Calculated properties

Pt(acac)2 + O → Pt(CH3C(O)CHC(CH2)O)(acac) + OH in the gas phase, acac: acetylacetonate / ωB97X-D3(BJ) / activation entropy ΔS‡ at 298 K and 1 bar (triplet pathway, relative to isolated reactants) -107.2 J/(mol K) / ZPE correction to ΔH‡ (triplet surface, relative to separated reactants) -15.8 kJ/mol
bare NiAl(110), ordered monolayer of the thiol C6H5F9S (R-SH → RS* + ½ H2, R = 1H,1H,2H,2H-perfluorohexyl), 3.46 molecules per nm², 2 per cell / BEEF-vdW on rev-vdW-DF2 geometries (remark: not checked against measurements) / reaction energy per molecule relative to the uncoated surface and gas-phase molecules (negative = favorable) -1.31 eV / work function of the surface without the monolayer 4.91 eV
gas-phase dissociative ionization e⁻ + Ti(OMe)4(OMe2) → Ti(OMe)3(OMe2)⁺ + OCH3 + 2 e⁻ / ωB97M-V//ωB97X-D3(BJ) (remark: not checked against measurements) / thermodynamic threshold energy at 0 K 8.83 eV
wurtzite gallium nitride (No. 186), N-on-Ga antisite defect (N(Ga)), charge -2, spin 1, about C1 symmetry, nucleus: Ga with 4 N at 1.91 to 1.95 Å, 4.51 Å from the atom with the most spin / HSE06 (remark: the state is in doubt; the ground state is unsure; the isotropic part lacks core polarization) / ⁶⁹Ga isotropic hyperfine coupling 7.39 MHz / axial hyperfine coupling constant b of ⁶⁹Ga (with A∥ = a + 2b) 0.72 MHz
fluorine-covered α-cristobalite SiO2(101) at 4.9 F atoms/nm², etch step (*O)SiF3 + HF(g) + NH3(g) → *OH + NH3(g) + SiF4(g) (HF breaking the last Si-O back bond, with NH3 as the proton's relay; once the site has reacted with 2 HF), lateral cell size: 1.63 nm² / RPBE//r2SCAN+rVV10 (remark: r2SCAN+rVV10 missed its lab check on barriers; a barrierless path may exist; a higher saddle may lie on the way; the saddle covers only a later part of the step; the saddle covers only part of the step) / reverse barrier height measured from the adsorbed product state 0.37 eV
a free-standing (211) film of 5 cation layers cut from antipolar orthorhombic (Pbca) HfO2, indexed on a 10.0 × 5.2 × 5.0 Å cell, with 4 × (O replaced by NH) on each face per 89 Å² cell / r2SCAN+rVV10 (remark: not checked against measurements; sensitive to the arrangement of H; the k-mesh can miss a band edge) / electron affinity from the bulk CBM, averaged over both surfaces 1.78 eV
amorphous In-Ga-Zn oxide (In:Ga:Zn = 1:1:2), Zn atom (neighbours O at 1.87, 1.91 and 1.96 Å; nearest metal Ga at 3.02 Å; 2.51 Å from the defect) at an O vacancy with one H 2.2 Å away (charge 0; as H on metal; the missing O was bonded to 2 Ga and 1 Zn; the metals nearest to the vacant site are Ga at 1.9 Å, Zn at 2.5 Å, Ga at 2.7 Å, Zn at 3.1 Å and Zn at 3.2 Å) / LAK on r2SCAN geometries (remark: a learned potential made the glass; this form is never the stable one in HSE06) / s-channel spin population in the atom's projector augmented-wave sphere 0.003 electrons / p contribution to the atom's net spin in its projector augmented-wave (PAW) sphere 0.009 electrons / atomic d spin population ρd within the PAW radius 0.010 electrons
a-In2O3, O atom (bonded to 3 In; 3.37 Å from the defect) at an O vacancy (charge 0; the missing O was bonded to 4 In; nearest metals In at 1.7 Å, In at 2.2 Å, In at 2.3 Å, In at 2.6 Å and In at 3.8 Å) / LAK on r2SCAN geometries (remark: such values missed their lab check; a learned potential made the glass; it may ionize in a larger cell; includes a lasting rearrangement of the glass) / ¹⁷O quadrupole coupling constant (C_Q) 3.91 MHz
W (Im-3m), randomly placed Pt atoms on W sites, 12.0 per 100 lattice sites / PBEsol / typical nearest-neighbour Pt–Pt separation 3.10 Å / typical nearest-neighbor distance from Pt to W 2.69 Å / typical nearest-neighbour W–W separation 2.67 Å
solid Fe(C7H6N)(C5H5) (C7H6N has SMILES N#CC[c-]1cccc1), molecular crystal in the P21/c structure, primitive cell of 4 formula units / PBE0-D4//rev-vdW-DF2 (remark: the same calculation in rev-vdW-DF2 missed its lab check on differences between like compounds; melting and decomposition are ignored; this method overstates metal-organics' vapor pressures, on average over tenfold) / log10(p_vap/Pa) at 25 °C -0.1 / log10(p_vap/Pa) at 50 °C 1.2 / log10(p_vap/Pa) at 100 °C 3.1 / log10(p_vap/Pa) at 150 °C 4.6 / sublimation temperature at 1 Torr vapor pressure 346 K
Ir (Fm-3m), Si-O pair (Si on Ir's site and O off-centre on a vacant Ir site), 108-site supercell, 4.53 Å apart, on lattice sites 3.85 Å apart, sharing no host neighbours, O beside 3 Ir / r2SCAN (remark: this method missed its lab check on indium's pairs in Cu and Ag; may include binding to the vacancy beside O; the interaction reaches far, so further shells and periodic images may matter) / Eb (positive if bound) -0.125 eV
zinc-blende gallium arsenide (No. 216), Se dopant on an As site complexed with an As-on-Ga antisite defect (Se(As)–As(Ga)), charge +1, atom: As with 3 As at 2.49 Å and 1 Se at 3.02 Å, part of the defect / PBEsol ΔSCF on r2SCAN geometries (remark: such values missed their lab check; one k-point can split like atoms by about 0.3 eV) / ΔBE(As 3d) vs. defect-free bulk 0.98 eV
cleavage of SiH2I2* into SiHI2* + H* on a NbSi2(10-12) slab terminated by Si and pre-covered by 7.8 CH3 per nm², periodic surface cell of 1.53 square nanometres / harmonic transition-state theory on r2SCAN+rVV10//rev-vdW-DF2 (remark: the same calculation in rev-vdW-DF2 missed its lab check on clean surfaces' barriers; the surface itself rearranges; the layer rearranges into a higher form than its reference, and a lower one may exist; an adsorbate has partly split; may include a further rebuilding of the surface) / log10 of the reverse rate constant in s⁻¹ at 300 °C, per site at unit coverages -1.4
gas-phase reaction [Ag(Me-amd)]2 → 2 Ag(Me-amd), Me-amd: N,N'-dimethylacetamidinato / a collision-limit estimate on ωB97M-V//PBE0-D3(BJ) (remark: not checked against measurements; unsure, as CCSD(T) disagrees) / log10 k∞ (s⁻¹), upper bound, 400 °C -0.5
alpha-alumina (No. 167), Si dopant on an Al site complexed with a N dopant on an O site (Si(Al)–N(O)), charge +1, spin 1/2, about C1 symmetry, nucleus: O with 1 Si at 1.86 Å and 3 Al at 1.89 to 2.01 Å, 2.56 Å from the atom with the most spin / HSE06 / l = 1 component of the spin population in the atom's PAW sphere 0.026 electrons
Si(100)-(2×1) with every dimer capped by one OH and one H, the OH groups aligned on one side of the row, C atom (in C10H10Ni; bonded to H, 2 C and Ni; one of 8 alike) of reacted NiCp2 (inserted into a surface Si-Si bond), surface coverage 0.85 nm⁻² / r2SCAN+rVV10 (remark: the surface is metastable, as it has a lower form; other products may be lower) / carbon–hydrogen bond length 1.08 Å / smallest bond length d(C–C) 1.42 Å / d_max(C–C) 1.44 Å / carbon–nickel bond length 2.06 Å / height relative to the topmost heavy atom of the surface before adsorption 4.0 Å
gaseous Cr(C10H14O)(CO)3 (C10H14O has SMILES CCOCCc1ccccc1), from the crystal with space group P21/c, 4 formula units per primitive cell / rev-vdW-DF2 / molecular dipole moment 5.17 D / lowest harmonic vibrational wavenumber 26 cm⁻¹ / mean distance between bonded chromium and carbon atoms 2.085 Å
amorphous Ga-Zn oxide (Ga:Zn = 5:1), Zn atom (bonded to 4 O; 3.72 Å from the defect) at an O vacancy holding two H (charge +2; as one H on metal and a hydroxyl; the missing O was bonded to 3 Ga; nearest metals Ga at 1.8 Å, Ga at 2.0 Å, Ga at 2.2 Å, Ga at 3.1 Å and Zn at 3.6 Å) / HSE06 on r2SCAN geometries (remark: such values missed their lab check; a learned potential made the glass) / ⁶⁷Zn quadrupolar coupling constant C_Q 34.9 MHz
a single Al adatom at an A step (with a square microfacet) of Zn(0001) / transition-state theory on RPBE with r2SCAN+rVV10's prefactor (remark: the same calculation in r2SCAN+rVV10 missed its lab check on barriers; the adatom is metastable, as it's lower once it enters or rearranges the surface) / edge-diffusion jump rate per path along the base of the step at 25 °C 8.2e+09 s⁻¹ / edge-diffusion jump rate per path along the base of the step at 100 °C 2.9e+10 s⁻¹ / edge-diffusion jump rate per path along the base of the step at 250 °C 1.2e+11 s⁻¹
H-terminated 4H-SiC(0001) (one H per surface Si atom), band of the symmetric N-C stretch of CH3 bonded to N (mixed with the rock of CH3 bonded to N; 3 modes per cell) at the reacting site after the step Si-H* + Hf(NMe2)4 → Si-Hf(NMe2)3* + HNMe2, slab model with a cell area of 1.0 nm² / rev-vdW-DF2 (remark: the product may have lower forms) / average interatomic distance in the bonds that stretch 1.458 Å
adsorbate-free Mo(110), band of the up-and-down vibration of H bonded to three Mo (mixed with the in-plane vibration of H bonded to three Mo; one mode per cell) at the reacting site after the step SiH4 → SiH3* + H*, slab model with a cell area of 1.1 nm² / r2SCAN+rVV10 (remark: not checked against measurements; the product may have lower forms) / infrared band strength per cell for out-of-plane polarisation 0.2 km/mol
bare (111) surface of cubic bixbyite Y2O3, etch step *Y + *OH + HF(g) → *Y-F + H2O(g) (HF turning OH into H2O; once the site has reacted with 1 HF), lateral cell size: 1.94 nm² / RPBE//r2SCAN+rVV10 (remark: not checked against measurements; a higher saddle may lie on the way; the barrier may be largely the molecule's release from another site) / E_act (adsorbed reactants → TS) 1.03 eV / ΔE‡ measured from the separated reactants 0.26 eV / reverse barrier height measured from the adsorbed product state 1.29 eV
(0001)-oriented β-Si3N4 with 6.0 F per nm² and 6.0 NH per nm², O atom (bonded to N and Si of the surface) of adsorbed atomic O, surface coverage 0.67 nm⁻² / r2SCAN on r2SCAN+rVV10 geometries (remark: a bond of the surface opens) / initial-state Bader charge of O (no core hole) -0.97 e / final-state partial charge on O from Bader analysis, including the charge of the core hole -0.56 e / adsorbate's uptake of Bader electrons in response to core ionisation (overstates the charge transfer) 0.59
AlN(0001) with NH2 (θ = 3/4) and NH3 (θ = 1/4) coadsorbed on separate top-layer Al atoms, F atom (in C5HF6O2, which has no bond to the surface; bonded to C; one of 6 alike) of reacted hexafluoroacetylacetone (enol) (split into C5HF6O2 (with no bond to the surface) and H (on N)), surface coverage 1.00 nm⁻² / r2SCAN ΔSCF on r2SCAN+rVV10 geometries (remark: not checked against measurements; the slab has an unscreened polarization field; other products may be lower) / core-level F 1s binding-energy shift relative to F bonded to C in gaseous Hhfac, a mean over 6 such atoms -2.63 eV / initial-state part of the F 1s shift (relative to F bonded to C in gaseous Hhfac, a mean over 6 such atoms) -1.78 eV / final-state (screening) part of the F 1s shift (relative to F bonded to C in gaseous Hhfac, a mean over 6 such atoms) -0.85 eV
SiO2/Si(001) interface, O atom (bonded to 2 Si at 1.61 to 1.65 Å with an angle of 153°; 3.5 Å from the defect's centre; 0.4 Å into the amorphous SiO2 from the interface) at a Si dangling bond (backed by three Si) (charge 0; spin moment 1 μB; 0.8 Å into the Si from the interface) in a stack / r2SCAN ΔSCF on HSE06 geometries (remark: atoms' shifts narrowly missed their lab check; one small model of the interface; the mean of any spin-split line) / O 1s chemical shift from the average binding energy in the bulk-like region of the amorphous SiO2 in the absence of the defect -1.03 eV
amorphous indium-gallium oxide (1:1 In:Ga), Ga atom (bonded to 4 O; 3.24 Å from the defect) at interstitial H (charge +1; as a hydroxyl; nearest metals Ga at 2.5 Å, In at 2.6 Å, In at 2.9 Å, Ga at 3.1 Å and Ga at 3.2 Å) / r2SCAN (remark: such values missed their lab check; a learned potential made the glass) / gallium-71 quadrupolar coupling C_Q 21.0 MHz / EFG asymmetry parameter η 0.77
gas-phase dissociative ionization e⁻ + GaCp3 → GaCp2⁺ + Cp + 2 e⁻ / B2GP-PLYP-D3(BJ)//ωB97X-D3(BJ) (remark: not checked against measurements) / thermodynamic threshold energy at 0 K 8.43 eV
InGaZnO4 (amorphous), reaction Ga-O + NH3 → Ga-NH2 + H-O of one molecule with one Ga-O bond, arithmetic mean across 3 typical bonds / r2SCAN+rVV10 (remark: barely checked against measurements; a learned potential made the glass; probably about 0.2 eV too low, to judge by coupled cluster on molecules; the search is unsure in glasses with a metal; at some sites the attacked bond doesn't fully break; at some sites it includes a lasting rearrangement of the glass) / energy of the activated complex relative to the free gas and the bare glass 2.19 eV
the second transition state in the aqueous cleavage of the Si-N bond of Si(NH2)3-NHBH2 (a cluster model of SiBN) by HF2⁻, 3 further explicit waters, etchant at 1 mol/L, associative path; at this point: Si-N breaks and H transfer / B3LYP-D4/C-PCM / Si(central)–N(leaving) bond length 1.995 Å / magnitude of the unstable-mode frequency 617 cm⁻¹
monoclinic zirconia, N dopant on an O site complexed with a Hf dopant on a Zr site (N(O)–Hf(Zr)), charge 0, spin 1/2, on the O site with 3 Zr at a mean 2.09 Å, about C1 symmetry, nucleus: O with 3 Zr at 2.17 to 2.27 Å and 1 Hf at 2.24 Å, 2.96 Å from the atom with the most spin / r2SCAN on HSE06 geometries (remark: this charge is never the stable one) / nuclear quadrupole coupling constant of ¹⁷O -0.88 MHz / integrated spin magnetization in the atom's Voronoi volume 0.015 electrons
gaseous BMe2(Me-amd), name: (N,N'-dimethylacetamidinato)dimethylborane / G0W0@ωB97X-D3(BJ)//ωB97X-D3(BJ) / ionisation energy of occupied level 1, counted from the highest, degenerate levels grouped 8.3 eV / ionisation energy of occupied level 2, counted from the highest, degenerate levels grouped 9.7 eV / ionisation energy of occupied level 3, counted from the highest, degenerate levels grouped 10.3 eV / ionisation energy of occupied level 4, counted from the highest, degenerate levels grouped 11.3 eV / ionisation energy of occupied level 5, counted from the highest, degenerate levels grouped 12.0 eV / ionisation energy of occupied level 6, counted from the highest, degenerate levels grouped 12.6 eV
tantalum trialuminide (No. 139), Al monovacancy complexed with O at an interstitial site (V(Al)–O(i)), Al(4d) vacancy, DO22 structure / PBEsol (remark: not checked against measurements) / E_f − E_f,min for O sites, Al-rich limit bounded by zero native defect formation energy 3.40 eV / E_f − E_f,min for O sites, Ta-rich limit bounded by zero native defect formation energy 0.76 eV / ΔEf relative to the most stable O site (midpoint chemical potentials) 1.90 eV